Formula & Space group & System & Theory & Result \\
\hline
orthorhombic Cd$_{2}$MnS$_{3}$ & #44 & [010] axis strained uniaxially by +2.25% & DFT-PBEsol & longest center-to-vertex distance in the S coordination polyhedron 2.529 angstrom; average Poisson strain -0.854 % \\
trigonal InGaAlN$_{3}$ & #156 & - & DFT-PBE & min. optical phonon freq. at Γ (imag. as negative) 92.62 cm^-1 \\